First-principles data

[r²SCAN ΔSCF] amorphous oxide with a metal composition of In:Ga:Zn = 1:3:6, O atom (neighbours Zn at 1.93 Å (which has 4 O), Zn at 1.95 Å (4 O), Zn at 2.01 Å (5 O), In at 2.45 Å (4 O); 3.71 Å from the defect) at an O vacancy holding one H (charge -1; as H on metal; the missing O was bonded to 1 In, 1 Ga and 2 Zn; nearest metals Ga at 1.9 Å, Zn at 2.0 Å, Zn at 2.3 Å, In at 2.9 Å and Zn at 3.5 Å) (remark: not checked against measurements; a learned potential made the glass; it may ionize in a larger cell; metals trap two of the electrons, and in HSE06 such forms are almost never as stable as charge +1; without the cell's charged background, about 0.2 eV higher per unit of positive charge): ΔBE(O 1s) relative to the O mean in the defect-free film = -1.02 eV
[r²SCAN ΔSCF] Pt(111)/a-SiO2/Pt(111), O atom (bonded to 2 Si at 1.61 to 1.62 Å with an angle of 169°; 4.9 Å into the amorphous SiO2 from the electrode's outer plane) in a stack (remark: atoms' shifts narrowly missed their lab check; one small model of the interface; the stack has a lower, rebuilt form; the shift's zero is unsure by a few tenths of an eV): oxygen 1s binding energy minus its average over the amorphous SiO2 region 3 to 5.5 Å away from the metal = 0.24 eV
[HSE06 ΔSCF on r²SCAN geometries] amorphous InGaZnO4 (cooled at 3 K/ps), O atom (neighbours Ga at 1.83 Å (which has 4 O), In at 2.15 Å (3 O), In at 2.21 Å (6 O); 3.85 Å from the defect) at an O vacancy holding one H (charge -1; as H on metal; the missing O was bonded to 1 Ga and 3 Zn; nearest metals Zn at 2.0 Å, Ga at 2.0 Å, In at 2.1 Å, Zn at 2.8 Å and Ga at 2.9 Å) (remark: not checked against measurements; a learned potential made the glass; metals trap two of the electrons, and in HSE06 such forms are almost never as stable as charge +1; without the cell's charged background, about 0.2 eV higher per unit of positive charge): ΔBE(O 1s) relative to the O mean in the defect-free film = -0.51 eV
[HSE06 ΔSCF on r²SCAN geometries] wurtzite ZnO, Na_Zn–v_O pair, charge -1, atom: O with 3 Zn at 1.92 to 1.93 Å and 1 Na at 2.17 Å, 2.2 Å from the defect (remark: such values missed their lab check): EB(O 1s) − EB(O 1s, perfect crystal) = -1.12 eV
[LAK ΔSCF on r²SCAN geometries] amorphous In-Ga-Zn oxide (In:Ga:Zn = 3:1:1), O atom (neighbours Ga at 1.85 Å (which has 4 O), In at 2.10 Å (5 O), In at 2.19 Å (6 O)), defect-free, quenched sample 2 (remark: not checked against measurements; a learned potential made the glass): ΔBE(O 1s) relative to the O mean in the defect-free film = 0.35 eV
[PBEsol ΔSCF on r²SCAN geometries] monoclinic HfO2 (space group P21/c), Cu on Hf's site, charge -3, atom: O with 3 Hf at 2.04 to 2.15 Å, 3.1 Å from the defect (remark: such values missed their lab check): ΔEB(O 1s) relative to the same site in the perfect lattice = -1.33 eV, O 1s core-level binding energy shift relative to the average over O sites in the perfect crystal = -1.10 eV
[HSE06 ΔSCF on r²SCAN geometries] amorphous oxide with a metal composition of In:Ga:Zn = 1:1:2, O atom (neighbours Zn at 1.88 Å (which has 3 O), Zn at 1.98 Å (4 O), Zn at 2.07 Å (4 O), In at 2.17 Å (6 O); 3.48 Å from the defect) at an O vacancy holding one H (charge -1; as H on metal; the missing O was bonded to 2 In and 2 Zn; nearest metals In at 1.7 Å, Zn at 1.9 Å, Zn at 2.0 Å, Zn at 2.6 Å and Zn at 3.3 Å) (remark: not checked against measurements; a learned potential made the glass; it may ionize in a larger cell; metals trap two of the electrons, and in HSE06 such forms are almost never as stable as charge +1; includes a lasting rearrangement of the glass; without the cell's charged background, about 0.2 eV higher per unit of positive charge): ΔBE(O 1s) relative to the O mean in the defect-free film = 0.16 eV
[r²SCAN ΔSCF] monoclinic HfO2(010) between W(110) electrodes, O atom (bonded to 3 Hf at 2.09 to 2.27 Å and 1 W at 2.15 Å; 2.1 Å into the monoclinic HfO2(010) from the electrode's outer plane) in a stack (remark: atoms' shifts narrowly missed their lab check; one small model of the interface; the shift's zero is unsure by a few tenths of an eV): O 1s binding energy shift relative to the average in monoclinic HfO2(010) at 3 to 5.5 Å from the metal = 0.33 eV
[LAK ΔSCF on r²SCAN geometries] amorphous HfO2 between Ru(0001) electrodes, O atom (bonded to 4 Hf at 2.18 to 2.33 Å; 2.2 Å from the defect's centre; 4.6 Å into the amorphous HfO2 from the electrode's outer plane) at an O vacancy (3.3 Å into the amorphous HfO2 from the electrode's outer plane) in a stack (remark: atoms' shifts narrowly missed their lab check; one small model of the interface; the stack has a lower, rebuilt form; the shift's zero is unsure by a few tenths of an eV): shift in the oxygen 1s core-electron binding energy from its mean between 3 and 5.5 Å from the metal in defect-free amorphous HfO2 = 0.82 eV
[PBEsol ΔSCF on HSE06+D3(BJ) geometries] 1L WSe2 covered by amorphous HfO2, O atom (bonded to 2 Hf at 1.93 to 1.96 Å with an angle of 111°; 1.8 Å into the amorphous HfO2 from the interface) in a stack (remark: atoms' shifts narrowly missed their lab check; one small model of the interface): O 1s core-level shift with respect to the mean binding energy in the a-HfO2 interior = -0.82 eV, O 1s binding-energy shift in the initial-state approximation, referenced to the mean line inside the amorphous HfO2 layer = -0.82 eV, final-state (relaxation) component of the O 1s chemical shift referenced to the mean peak position inside the amorphous HfO2 = 0.00 eV
[PBEsol ΔSCF on r²SCAN+rVV10 geometries] clean TiN(100) slab, O atom (bonded to Ru, and to Ti of the surface; one of 4 alike) of intact adsorbed RuO4, coverage 0.86 × 10¹⁴ cm⁻² (remark: not checked against measurements; partly dissociated, with a bond stretched by over 18%): O 1s XPS chemical shift referenced to O bonded to Ru in the free RuO4 molecule after addition of the adsorbate-free surface's work function = -6.96 eV
[HSE06 ΔSCF on r²SCAN+rVV10 geometries] clean AlN(10-10) slab, O atom (in O2; bonded to O, and to Al of the surface; one of 2 alike) of reacted H2O2 (split into O2 (on Al) and 2 × H (on N)), coverage 1.08 × 10¹⁴ cm⁻² (remark: not checked against measurements; other products may be lower; less sure, as electrons probably drifted into a level that the hole pulls down): shift in oxygen 1s binding energy from that of oxygen bonded to hydrogen and oxygen in H2O2 vapor = -5.45 eV
[r²SCAN ΔSCF] amorphous form of Ga2O3, O atom (neighbours Ga at 1.84 Å (which has 5 O), Ga at 1.93 Å (6 O), Ga at 2.12 Å (5 O), Ga at 2.15 Å (5 O)), sample 1, generated by quenching, no defect introduced (remark: not checked against measurements; a learned potential made the glass): ΔBE(O 1s) relative to the O mean in the defect-free film = -0.24 eV
[LAK ΔSCF on r²SCAN geometries] a-In-Zn-O (cation ratio In:Zn = 1:1), O atom (of a hydroxyl; neighbours In at 2.19 Å (which has 5 O), In at 2.48 Å (6 O), In at 2.56 Å (6 O); H at 0.969 Å; 0.97 Å from the defect) at interstitial H (charge +1; as a hydroxyl; nearest metals Zn at 2.3 Å, Zn at 2.5 Å, In at 2.6 Å, Zn at 2.9 Å and In at 2.9 Å) (remark: a learned potential made the glass; without the cell's charged background, about 0.2 eV higher per unit of positive charge): ΔBE(O 1s) relative to the O mean in the defect-free film = 1.92 eV
[LAK ΔSCF on r²SCAN geometries] amorphous oxide with a metal composition of In:Ga:Zn = 4:2:3, O atom (neighbours Ga at 1.87 Å (which has 4 O), Zn at 2.04 Å (4 O), In at 2.19 Å (6 O), In at 2.23 Å (6 O); 2.38 Å from the defect) at interstitial H (charge -1; as H on metal; nearest metals In at 1.8 Å, Zn at 1.8 Å, Ga at 2.8 Å, In at 2.9 Å and Zn at 3.0 Å) (remark: not checked against measurements; a learned potential made the glass; usually not the lowest form at this charge; without the cell's charged background, about 0.2 eV higher per unit of positive charge): ΔBE(O 1s) relative to the O mean in the defect-free film = 0.16 eV
[PBEsol ΔSCF on HSE06 geometries] amorphous Al2O3 with an amorphous ZrO2 overlayer, O atom (bonded to 3 Zr at 2.08 to 2.25 Å; 5.2 Å from the defect's centre; 4.4 Å into the amorphous ZrO2 from the interface) at an O vacancy (charge +2; 1.7 Å into the amorphous ZrO2 from the interface) in a stack (remark: atoms' shifts narrowly missed their lab check; one small model of the interface; includes a wider rearrangement of the stack): ΔBE(O 1s) vs. the interior mean of defect-free amorphous ZrO2 = 0.44 eV, initial-state component of the O 1s binding-energy shift, referenced to the average peak position inside the pristine a-ZrO2 = 0.51 eV, O 1s final-state shift, referenced to the mean peak position in the interior of the pristine amorphous ZrO2 = -0.07 eV
[r²SCAN ΔSCF] a-In-Ga-O (cation ratio In:Ga = 2:1), O atom (neighbours Ga at 1.79 Å (which has 4 O), Ga at 1.80 Å (4 O); 2.17 Å from the defect) at an O vacancy holding one H (charge +1; as H on metal; the missing O was bonded to 2 In and 1 Ga; nearest metals In at 1.9 Å, In at 2.1 Å, Ga at 2.6 Å, Ga at 3.1 Å and Ga at 3.3 Å) (remark: not checked against measurements; a learned potential made the glass; without the cell's charged background, about 0.2 eV higher per unit of positive charge): ΔBE(O 1s) relative to the O mean in the defect-free film = -0.58 eV
[HSE06 ΔSCF on r²SCAN geometries] amorphous oxide with a metal composition of In:Ga:Zn = 3:1:2, O atom (neighbours Ga at 1.83 Å (which has 5 O), In at 2.09 Å (5 O), In at 2.10 Å (5 O); 3.17 Å from the defect) at an O vacancy holding one H (charge +1; as H on metal; the missing O was bonded to 4 In; nearest metals In at 2.0 Å, In at 2.3 Å, In at 2.4 Å, In at 2.4 Å and In at 3.4 Å) (remark: not checked against measurements; a learned potential made the glass; the structure isn't a minimum in HSE06; includes a lasting rearrangement of the glass; without the cell's charged background, about 0.2 eV higher per unit of positive charge): ΔBE(O 1s) relative to the O mean in the defect-free film = -0.18 eV
[PBEsol ΔSCF on r²SCAN geometries] TiN(001)/m-HfO2(010)/TiN(001) stack with 3.7 extra O atoms per nm², O atom (bonded to 3 Hf at 2.00 to 2.08 Å; 3.1 Å from the defect's centre; 4.4 Å into the monoclinic HfO2(010) from the electrode's outer plane) at interstitial O (1.7 Å into the monoclinic HfO2(010) from the electrode's outer plane) in a stack (remark: atoms' shifts narrowly missed their lab check; one small model of the interface; includes a wider rearrangement of the stack; the shift's zero is unsure by a few tenths of an eV): O 1s core-level shift relative to the mean binding energy 3 to 5.5 Å from the metal in defect-free monoclinic HfO2(010) = -0.11 eV, initial-state binding-energy shift ΔE_init of O 1s w.r.t. the site average in pristine m-HfO2(010) at a distance of 3 to 5.5 Å from the metal = -0.15 eV, O 1s ΔBE, final-state part (ref. mean line 3–5.5 Å from the metal in defect-free m-HfO2(010)) = 0.04 eV
[PBEsol ΔSCF on HSE06 geometries] atomistic model 2 of SiO2 on the (001) surface of silicon, O atom (bonded to 2 Si at 1.61 to 1.65 Å with an angle of 149°; 3.4 Å from the defect's centre; 0.6 Å into the amorphous SiO2 from the interface) at a Si dangling bond (backed by three Si, a centre of the Pb family) (charge -1; 0.9 Å into the Si from the interface) in a stack (remark: atoms' shifts narrowly missed their lab check; one small model of the interface): defect-induced shift in the O 1s binding energy of the same atom = -0.56 eV, initial-state O 1s binding energy shift relative to the same atom in the defect-free structure = -0.53 eV, core-hole screening contribution to the O 1s shift with respect to the same atom in the absence of the defect = -0.03 eV
[HSE06 ΔSCF] Al2O3 on In0.5Ga0.5As(001) (As-term.), O atom (bonded to 4 Al at 1.84 to 2.19 Å; 1.8 Å into the amorphous Al2O3 from the interface) in a stack (remark: atoms' shifts narrowly missed their lab check; one small model of the interface; the alloy is an ordered stand-in): O 1s core-level shift with respect to the mean binding energy in the a-Al2O3 interior = 0.28 eV
[PBEsol ΔSCF on HSE06 geometries] amorphous HfO2 on amorphous InGa3Zn2O8, O atom (bonded to 2 Ga at 1.87 to 1.89 Å, 1 Zn at 2.13 Å and 1 In at 2.48 Å; 2.8 Å from the defect's centre; 5.0 Å into the amorphous InGa3Zn2O8 from the interface) at an O vacancy (charge +2; 2.5 Å into the amorphous InGa3Zn2O8 from the interface) in a stack (remark: atoms' shifts narrowly missed their lab check; one small model of the interface; includes a wider rearrangement of the stack): defect-induced shift in the O 1s binding energy of the same atom = 0.84 eV, initial-state O 1s binding energy shift relative to the same atom in the defect-free structure = 1.04 eV, core-hole screening contribution to the O 1s shift with respect to the same atom in the absence of the defect = -0.20 eV
[HSE06 ΔSCF] GeO2/Ge(111), O atom (bonded to 2 Ge at 1.74 Å with an angle of 135°; 5.5 Å into the amorphous GeO2 from the interface) in a stack (remark: atoms' shifts narrowly missed their lab check; one small model of the interface): O 1s core-level shift with respect to the mean binding energy in the a-GeO2 interior = -0.14 eV
[HSE06 ΔSCF on r²SCAN geometries] amorphous oxide with a metal composition of In:Ga:Zn = 10:1:1, O atom (neighbours Zn at 1.99 Å (which has 5 O), In at 2.00 Å (5 O), In at 2.05 Å (5 O)), sample 2, generated by quenching, no defect introduced (remark: not checked against measurements; a learned potential made the glass): ΔBE(O 1s) relative to the O mean in the defect-free film = -0.20 eV